Computed values

According to DFT (LDA), ZrTiMo2Si4 (Pmm2) (remark: doubtful: it includes the strain energy of another functional's geometry) has a heat of formation of -0.38 eV atom⁻¹. At the DFT (LDA) level, Ni4ZrCe (F-43m, no. 216) (uniaxial strain ε = +3% along [111]) shows an average volume per atom of 13.9 Å³ per atom. At the DFT-PBEsol level, Ni4MgS6 (R-3, no. 148) shows a N(E) within ~0.4 eV of E_F of 0.585 states/eV per atom. According to vdW-DF2, NbCrS2Se2 (P2/m, no. 10) (uniaxial strain ε = -1.2% along [010]) has a N(E) within ~0.2 eV of E_F of 0.367 states/eV per atom, a spin polarisation near the Fermi level of 15.74 % and a largest local magnetic moment (spin contribution) of 2.631 Bohr magnetons. At the DFT-r2SCAN level, CrO2 (Pnma, no. 62) (magnetic ordering: ferromagnetic) shows a N(E) within ~0.4 eV of E_F of 0.314 states/eV per atom, a spin polarisation near the Fermi level of 100 % and a largest local magnetic moment (spin contribution) of 2.222 Bohr magnetons. According to PBE+D3(BJ), InSc3S3Se3 (R3m, no. 160) has a heat of formation of -1.50 eV atom⁻¹. At the DFT-r2SCAN level, GaSc3N4 (C2/m, no. 12) shows an ε_∞ (isotropic average) of 8.710. At the PET-MAD-S 1.6 (machine-learned potential) level, SnPdAuIn (P3m1, no. 156) shows a lowest zone-center optical phonon frequency (negative if imaginary) of 79.46 cm-1.